Calculated properties

Calculations on Zr4S7Se (space group Cm, #8) with LDA yield a hole conductivity effective mass (directional harmonic mean) of 0.335 m₀, a VRH shear modulus G of 30.51 GPa, a polycrystalline Young's modulus (Hill) of 74.28 GPa and a Voigt-Reuss-Hill Poisson ratio ν_VRH of 0.217.
With r²SCAN, we obtain for Ag2Al2SeS3 (space group C2, #5) (remark: doubtful) a hole conductivity effective mass (directional harmonic mean) of 1.159 m₀.
Calculations on Cu2CrS4 (space group P-42m) with mTASK (remark: doubtful) yield a hole conductivity effective mass (directional harmonic mean) of 0.755 m₀.
With HSE06+D3(BJ), we obtain for SnAu2F8 (space group P-1) (remark: doubtful) a hole conductivity effective mass (directional harmonic mean) of 5.171 m₀.
With r2SCAN+D3(BJ), we obtain for an isolated sheet of Sn2O3 (space group C2/m, #12) (2 monolayers) (remark: doubtful) a hole conductivity effective mass (directional harmonic mean) of 1.232 m₀.
With GGA-PBEsol, we obtain for Sc3CuO6 (space group P-1, #2) (remark: doubtful) a hole conductivity effective mass (directional harmonic mean) of 1.207 m₀.
Calculations on SbSeCl (space group P21/m, #11) with PBEsol+D3(BJ) yield a hole conductivity effective mass (directional harmonic mean) of 0.876 m₀.
With GAM, we obtain for an isolated sheet of AgNCO (space group P21/m, #11) (2 monolayers) a hole conductivity effective mass (directional harmonic mean) of 1.483 m₀.